Si$_{2}$CN$_{4}$ (Aea2, no. 41), iron dopant on a silicon site; DFT-HSE06; nearest-neighbor Fe-N distance (charge state +1) 1.79 Å; off-center displacement of Fe (charge state +1) 0.09 Å; nearest-neighbor Fe-N distance (charge state 0) 1.84 Å; off-center displacement of Fe (charge state 0) 0.11 Å; nearest-neighbor Fe-N distance (charge state -1) 1.88 Å; off-center displacement of Fe (charge state -1) 0.16 Å